Simulation summary

Formula	System	Theory	Remark	H − H(separated reactants) at 298 K [kJ/mol]
an intermediate of the gas-phase oxidative addition Pt(CH3)2 + PH3 → PtH(CH3)2(PH2)	singlet, with both the old and the new bonds	PBE0-D3(BJ)//ωB97X-D3(BJ)	not checked against measurements; strong spin-orbit coupling is left out	-84.1
reactant complex of the gas-phase ligand exchange SiH(N(CH3)2)3 + Al(CH3)3 → SiH(CH3)(N(CH3)2)2 + Al(N(CH3)2)(CH3)2	multiplicity = 1	PBE0-D3(BJ)//ωB97X-D3(BJ)	not checked against measurements	-78.2
intermediate of the gas-phase ligand exchange Ir(acac)(CO)2 + TiCl4 → IrCl(CO)2 + Ti(acac)Cl3	singlet, with both the old and the new bonds; acac: acetylacetonate	PBE0-D3(BJ)//ωB97X-D3(BJ)	not checked against measurements	-45.6
product complex for the gas-phase ligand-exchange reaction TaH3(CH3O)2 + AlH3 → TaH4(CH3O) + AlH2(CH3O)	multiplicity = 1	r2SCAN-D4//ωB97X-D3(BJ)	not checked against measurements	-150.5
the product complex of the gas-phase ligand exchange RuH2Cl2 + AlH3 → RuH3Cl + AlH2Cl	triplet	ωB97M-V//ωB97X-D3(BJ)	not checked against measurements	-183.8
product complex for the gas-phase ligand-exchange reaction NbI5 + Al(C2H5)3 → Nb(C2H5)I4 + Al(C2H5)2I	multiplicity = 1	PW6B95-D3(BJ)//ωB97X-D3(BJ)	not checked against measurements	-129.5
product-side complex on the gas-phase silylation pathway from RuF5 + Si2Cl6 to Ru(SiCl3)F4 + SiCl3F	total spin 3/2	r2SCAN-D4//ωB97X-D3(BJ)	not checked against measurements	-277.6
product complex for the gas-phase ligand-exchange reaction In(CH3)3 + SnCl4 → In(CH3)2Cl + Sn(CH3)Cl3	multiplicity = 1	r2SCAN-D4//ωB97X-D3(BJ)	not checked against measurements	-150.1
product complex for the gas-phase ligand-exchange reaction GaH2(CH3) + AlH3 → GaH3 + AlH2(CH3)	multiplicity = 1	PBE0-D3(BJ)//ωB97X-D3(BJ)	not checked against measurements	-147.7
an intermediate of the gas-phase ligand exchange ScBr3 + Ga(CH3)3 → Sc(CH3)Br2 + Ga(CH3)2Br	singlet, with both the old and the new bonds	ωB97M-V//ωB97X-D3(BJ)	not checked against measurements	-120.5
the reactant complex of the gas-phase protolysis MoOCl3 + H2O2 → MoO(OOH)Cl2 + HCl	doublet	PW6B95-D3(BJ)//ωB97X-D3(BJ)	not checked against measurements	-77.1
reactant complex of the gas-phase abstraction Rh(acac)3 + CH3 → Rh(CH3C(O)CHC(CH2)O)(acac)2 + CH4	doublet; acac: acetylacetonate	r2SCAN-D4//ωB97X-D3(BJ)	not checked against measurements	-7.3
prereaction complex for gas-phase formation of W(CH3CH2O)Br4 and HBr from WBr5 and CH3CH2OH by protonolysis	multiplicity = 2	r2SCAN-D4//ωB97X-D3(BJ)	not checked against measurements; strong spin-orbit coupling is left out	-74.8
product complex of the gas-phase ligand exchange Mo((CH3)3CN)2(N(CH3)2)2 + Al(CH3)3 → Mo((CH3)3CN)2(N(CH3)2)(CH3) + Al(N(CH3)2)(CH3)2	multiplicity = 1	PW6B95-D3(BJ)//ωB97X-D3(BJ)	not checked against measurements	-175.5
the reactant complex of the gas-phase ligand exchange Ir(EtCp)(cod) + AlH3 → IrH(cod) + AlH2(EtCp)	singlet; cod: 1,5-cyclooctadiene	r2SCAN-D4//ωB97X-D3(BJ)	not checked against measurements	-62.6
the reactant complex of the gas-phase ligand exchange MoCl5 + Al(N(CH3)2)3 → Mo(N(CH3)2)Cl4 + Al(N(CH3)2)2Cl	doublet	PBE0-D3(BJ)//ωB97X-D3(BJ)	not checked against measurements	-62.2
product complex of the gas-phase ligand exchange SiH(CH3)2(N(CH3)2) + Al(CH3)3 → Si(CH3)3(N(CH3)2) + AlH(CH3)2	multiplicity = 1	PBE0-D3(BJ)//ωB97X-D3(BJ)	not checked against measurements	-110.4
the product complex of the gas-phase protolysis WOF4 + HBr → WOBrF3 + HF	singlet	PW6B95-D3(BJ)//ωB97X-D3(BJ)	not checked against measurements	-8.0
reactant complex of the gas-phase insertion WH2Cp2 + SiF2 → WH(SiHF2)Cp2	multiplicity = 1	PW6B95-D3(BJ)//ωB97X-D3(BJ)	not checked against measurements	-59.8
the reactant complex of the gas-phase protolysis AlH(CH3)2 + CH3SH → Al(CH3S)(CH3)2 + H2	singlet	PW6B95-D3(BJ)//ωB97X-D3(BJ)	not checked against measurements	-62.4
the reactant complex of the gas-phase insertion SiH(CH3)3 + SiHCl → CH3SiH(CH3)SiHClCH3	singlet	PBE0-D3(BJ)//ωB97X-D3(BJ)	not checked against measurements	-56.8
the product complex of the gas-phase ligand exchange Cu(dmap)2 + Zn(C2H5)2 → Cu(C2H5)(dmap) + Zn(C2H5)(dmap)	doublet; dmap: 1-dimethylamino-2-propoxide	ωB97M-V//ωB97X-D3(BJ)	not checked against measurements	-120.2
prereaction complex for gas-phase formation of Hf(CH3O)2(NH2)2 and CH3OH from Hf(CH3O)3(NH2) and NH3 by protonolysis	multiplicity = 1	ωB97M-V//ωB97X-D3(BJ)	not checked against measurements	-61.8
encounter complex of MoBr4 and (CH3)2NNH2 in the gas-phase protolysis yielding Mo(CH3N(CH3)NH)Br3 and HBr	on the triplet surface	r2SCAN-D4//ωB97X-D3(BJ)	not checked against measurements	-89.3
the product complex of the gas-phase ligand exchange AlHF2 + AlH3 → AlH2F + AlH2F	singlet	ωB97M-V//ωB97X-D3(BJ)	not checked against measurements	-183.3
precursor complex for gas-phase protolysis, Mo(N(CH3)2)4 + N2H4 → Mo(N(CH3)2)3(NH2NH) + HN(CH3)2	multiplicity = 1	r2SCAN-D4//ωB97X-D3(BJ)	not checked against measurements	-18.5
product complex for the gas-phase ligand-exchange reaction RuHF4 + BH3 → RuH2F3 + BH2F	total spin 3/2	PW6B95-D3(BJ)//ωB97X-D3(BJ)	not checked against measurements	-76.7
In(CH3)3···O pre-reaction complex for gas-phase abstraction leading to In(CH2)(CH3)2 + OH	on the triplet surface	PW6B95-D3(BJ)//ωB97X-D3(BJ)	not checked against measurements	-101.0
product complex for the gas-phase ligand-exchange reaction SiF4 + AlI3 → SiF3I + AlFI2	multiplicity = 1	PBE0-D3(BJ)//ωB97X-D3(BJ)	not checked against measurements	14.2
post-reactive complex in the gas-phase reaction of Co(CH2CHCH2)(CO)3 with HI to give CoI(CO)3 and CH3CHCH2	multiplicity = 1	ωB97M-V//ωB97X-D3(BJ)	not checked against measurements	-100.4
the product complex of the gas-phase abstraction Al(C2H5)3 + NH2 → Al(C2H4)(C2H5)2 + NH3	doublet	PW6B95-D3(BJ)//ωB97X-D3(BJ)	not checked against measurements	-160.1
the reactant complex of the gas-phase abstraction Zn(C2H5)2 + NH2 → Zn(C2H4)(C2H5) + NH3	doublet	ωB97M-V//ωB97X-D3(BJ)	not checked against measurements	-94.8